Ga2SiS in I-42d, (110) surface, 5.9 Å film
functional: PBEsol
E_surf: 0.8 J/m^2

Nb3Te in Pm-3n, No. 223, As_Nb, 8.33% As substitution
functional: HISS
average DOS within approximately ±0.4 eV of the Fermi level: 0.393 states/eV per atom

RbPbTlBr6 in P312, (11-20) surface, 3.8 Å film
functional: PET-OMAD-S (machine-learned potential)
E_surf: 0.1 J/m^2

Hf3ZrRh2 in P4/mmm, (110) surface, 6.9 Å film
functional: HSE06
remark: doubtful: it includes the strain energy of another functional's geometry
E_surf: 1.7 J/m^2

B20 nickel monosilicide, In_Ni, site fraction 1/16
functional: PBEsol
substitution energy E_sub: 4.5 eV

Ni3PtPd8Tl4 in I4/mmm, No. 139
functional: PBEsol
net spin moment: 0.1 μB per atom

Co2PdNi in P-6m2
functional: EAM (force field)
cell volume per atom: 12 Å^3/atom

Bi2Sb2S3Te3 in P2/m, No. 10, atomically thin sheet, layer count 1
functional: rVV10
calculated Eg (direct): 0.507 eV